## tetragonal CuSn$_4$ in P4/nbm, no. 125
DFT (r2SCAN) results
calculated band gap: 0.0 eV

## TaAu5 in Amm2, Mo substituting for Ta, 1 in 6
DFT (PBEsol) results
substitution energy: 0.8 eV

## tetragonal InIr$_4$Ti$_3$ in P4/mmm, no. 123, mercury atom occupying an indium lattice site, on 1 of 4 sublattice sites
HSEsol results
density of states within about 0.4 eV of the Fermi level: 0.371 states/eV per atom

## UOF4 in R3m, H substituting for F (site 3 of 3), 1 in 24
hybrid DFT (HSE06) results
calculated widest gap near the Fermi level: 3.064 eV
calculated gap between filled and empty levels: 3.064 eV

## tetragonal La$_4$MgZn in P4/mmm, no. 123, tin atom occupying a magnesium lattice site, on 1 of 4 sublattice sites
DFT-LDA results
density of states within about 0.4 eV of the Fermi level: 1.313 states/eV per atom

## Co$_3$Ni$_2$Pt, (100)-cut slab, ca. 11 Å thick, in the ordered crystal's own setting, outermost Ni sites occupied by Fe
HISS results
remark: doubtful: the cells may be in different spin or electronic states, so their differences needn't come from the stated change
work function: 4.0 eV

## monoclinic sodium antimony disulfide in C2/c, no. 15, (001) slab, 11.3 Å slab
PBEsol+D3 results
electron affinity: 3.9 eV

## monoclinic Cl$_2$CsFHg in P2$_1$/m, no. 11
DFT (PBEsol) results
lowest optical phonon at the zone centre (negative if imaginary): 25.86 cm⁻¹

## TiNb4C4 in I4/m, O substituting for C, 1 in 16
DFT (r2SCAN) results
lattice constant a: 7.000 Å
lattice constant c: 4.486 Å
mean distance from the doped site to its 6 nearest neighbours: 2.282 Å
change in volume per atom: -0.494 %

## triclinic Mg$_2$Pb$_2$Se$_3$Te in P1, no. 1, (010) slab, 10.4 Å slab
r²SCAN+SOC results
remark: doubtful: it includes the strain energy of another functional's geometry
surface energy: 0.4 J/m2

## monoclinic HfN$_4$TiZr$_2$ in C2/m, no. 12, (010) slab, 6.3 Å slab
DFT (PBEsol) results
density of states within about 0.2 eV of the Fermi level: 0.460 states/eV per atom

## orthorhombic FeGeOSe in Pca2$_1$, no. 29
rVV10 results
remark: not the ground state; without LO-TO splitting
highest zone-center phonon: 486 cm-1

## tetragonal Bi$_4$I$_2$O$_8$ScYb in I4/mmm, no. 139
MACE-MPA-0 (machine-learned potential) results
volume: 19 Å³/atom

## TiNb2Ru4Al in R-3m, neutral Ti-on-Nb antisite, 32-atom cell, from the pure elements
PET-MAD-S 1.6 (machine-learned potential) results
formation energy: -1.2 eV

## AlIn5P2As3Sb in Pm
hybrid DFT (HSE06) results
remark: doubtful: it includes the strain energy of another functional's geometry
energy of mixing from In6P2As3Sb and Al6P2As3Sb in the Pmm2 structure: 7.332 meV/atom

## rhombohedral CNb$_2$Se$_2$ in R$\bar{3}$m, no. 166, freestanding sheet, 2-layer
HSE06+D3(BJ) results
calculated band gap: 0.0 eV